Computed values

Task: estimate the DFT-r2SCAN result for a 2D sheet of TiSnSe$_4$ (No. 10) (number of layers: 2).
Answer: density of states within about 0.2 eV of the Fermi energy 0.225 states/eV per atom

Task: estimate the DFT-PBEsol result for a (1 0 0)-oriented surface of ZnAuGe$_2$ (No. 31) (8.0 Å slab).
Answer: density of states within about 0.2 eV of the Fermi energy 0.335 states/eV per atom

Q: What does DFT-PBE give for a (0 1 0)-oriented surface of ZrTiSi$_4$ (No. 38) (3.6 Å slab)?
A: The density of states within about 0.2 eV of the Fermi energy is 0.920 states/eV per atom.

Task: estimate the DFT-r2SCAN result for a (0 1 0)-oriented surface of Ti$_2$HfCN$_2$ (No. 44) (4.3 Å slab).
Answer: density of states within about 0.2 eV of the Fermi energy 0.472 states/eV per atom

Q: What does DFT-PBEsol give for a (1 1 0)-oriented surface of RuIrNiCu (No. 25) (8.7 Å slab)?
A: The density of states within about 0.2 eV of the Fermi energy is 1.171 states/eV per atom.

Q: What does DFT-PBEsol give for hcp Cu?
A: The density of states within about 0.2 eV of the Fermi energy is 0.323 states/eV per atom.

Q: What does RPBE give for the (010) surface of PtPdSi2 (Pmc21) (6.0 Å film)?
A: The density of states within about 0.2 eV of the Fermi energy is 0.494 states/eV per atom.

Task: estimate the DFT-PBEsol result for a (11-20)-oriented surface of ZrWC$_2$ (No. 187) (9.1 Å slab).
Answer: density of states within about 0.2 eV of the Fermi energy 0.622 states/eV per atom

Q: What does DFT-PBE give for a (0 0 1)-oriented surface of Ta$_2$NbSi$_6$ (No. 21) (19.8 Å slab)?
A: The density of states within about 0.2 eV of the Fermi energy is 0.577 states/eV per atom.

Task: estimate the DFT-r2SCAN result for a (1 0 1)-oriented surface of CuAl2-type FeSn$_2$ (10.2 Å slab) (remark: not the ground state).
Answer: density of states within about 0.2 eV of the Fermi energy 0.519 states/eV per atom, spin polarisation near the Fermi level -26.52 % and maximum atom-resolved spin moment 2.662 μ_B

Task: estimate the optB88-vdW result for a (1 0 0)-oriented surface of BaSi (No. 63) (7.4 Å slab).
Answer: density of states within about 0.2 eV of the Fermi energy 0.745 states/eV per atom

Q: What does DFT-PBE give for a (10-10)-oriented surface of Ag$_2$F (No. 164) (5.0 Å slab)?
A: The density of states within about 0.2 eV of the Fermi energy is 0.176 states/eV per atom.